Calculated properties

At the HSEsol level, the Cl_C defect (2-fold site) in monoclinic Mg2C3 in P21/c (1 in every 18 substituted) shows a theoretical largest gap near E_F of 1.097 eV, a theoretical energy of the lowest unoccupied state relative to the highest occupied state of 1.097 eV, a net spin magnetic moment per cell of 1 Bohr magnetons and a max. atomic spin moment m_s of 0.171 Bohr magnetons.
At the HISS level, the (010) surface of Ge5S2SeTe2 in Cm (4.0 Å film) shows a theoretical energy band gap of 1.56 eV.
At the DFT (PBEsol) level, monoclinic Co2Pt2Ni3 in C2/m shows a cell volume per atom of 11.9 Å^3/atom.
According to hybrid DFT (HSE06), the neutral V_Ni defect in hexagonal MgNi in P63/mmc (36-atom supercell) has a near-Fermi-level density of states (DOS, window half-width ≈ 0.4 eV) of 0.439 states/eV per atom.
At the DFT (r2SCAN) level, the Nb_Zn defect in cubic ZnO2 in Pa-3 (1 in every 8 substituted) shows a doped-site bond distance d_avg, averaged over the 6 nearest neighbours of 2.043 angstrom and a volume change per atom of 3.648 %.
At the DFT (r2SCAN) level, the Al_Cu defect in L12 AuCu3 (1 in every 24 substituted) shows a substitution energy E_sub of -0.77 eV.
At the MS-B86bl level, SrGeSe3 in C2/m (remark: doubtful: it includes the strain energy of another functional's geometry) shows a heat of formation of -0.93 eV atom⁻¹.
At the PET-OMat-S (machine-learned potential) level, the P_Se defect (next to 1 Ca, 4 Mg and 1 Mn) in orthorhombic CaMg2MnSe4 in Fmmm (1 in every 16 substituted) shows a substitution energy E_sub of 1.43 eV.